Formula & Space group & Functional & Result \\
\hline
manganese aluminum silicide MnAlSi & I4mm & r²SCAN & shear modulus 154 GPa; Young's modulus 363 GPa; Poisson ratio 0.18; density 5.13 g/cm³; hydrostatic bulk modulus 188 GPa; universal anisotropy index 0.50 \\
Na2USiO6 & P42/m & r²SCAN shifted to the HSE06 gap & refractive index at long wavelengths 1.76; electronic permittivity 3.11; refractive index at 589 nm 1.79; birefringence at long wavelengths 0.066; birefringence at 589 nm 0.063; Abbe number 34 \\
indium selenide In$_{2}$Se$_{5}$ & I4/m & r²SCAN+rVV10 & bulk over shear modulus 1.46; longitudinal sound speed 3.14 km/s; transverse sound speed 1.88 km/s; mean sound speed 2.08 km/s; Debye temperature 206 K; minimum lattice thermal conductivity 0.43 W/(m K) \\
Br$_{6}$Cl$_{2}$FeLi$_{6}$ & I4/mmm & r²SCAN+U & electrons per atom (filled shells, Fe 3d) 6.2; band centre from the valence band top (filled shells, Fe 3d) -3.41 eV; electrons per atom (filled shells, Br 4p) 5.7; band centre from the valence band top (filled shells, Br 4p) -1.97 eV; electrons per atom (filled shells, Cl 3p) 5.8; band centre from the valence band top (filled shells, Cl 3p) -2.11 eV \\